First-principles data

crystal; symmetry; case; method; result; lab value
copper(II) selenide; No. 216; -; rev-vdW-DF2; E_f -0.11 eV per atom; CuSe (P63/mmc): formation enthalpy -39.5 kJ/mol (298 K)
Ga2AlPAs2; No. 8; -; PET-OMAD-S (machine-learned potential); "shear modulus (VRH average) 38.14 GPa; isotropic Young's modulus in the Voigt–Reuss–Hill (VRH) scheme 96.79 GPa"; -
HfSnS2Se2; No. 156; -1.2% biaxial strain in the (0001) plane; PBE+D3(BJ); "lattice parameter along the a axis 3.659 Å; c-axis length 11.95 Å; mass per unit volume 6.221 g/cm3; mean distance to the closest neighbouring atom 2.598 Å; shortest S–neighbor distance in the first coordination shell 2.538 Å; longest S–neighbour distance in the first coordination sphere 2.583 Å"; -
InScS3; -; sheet; PBE+D3(BJ); IP 6.52 eV; -
L12 PtCu3; -; -; MACE-MPA-0 (machine-learned potential); volume 13.0 Å^3/atom; -
CoNiGe4; R-3m; on the lattice of RuNiGe4; r2SCAN meta-GGA; "mean distance to the closest neighbouring atom 2.483 Å; average of the 8 shortest interatomic distances from the Co site 2.481 Å"; -
Lu2CdS4; Fd-3m; -; LAK; CBM effective mass 0.28 m0; -
Cd2ZnS2Se; No. 119; +0.5% biaxial strain in the (001) plane; WC; volume 23.8 Å^3/atom; -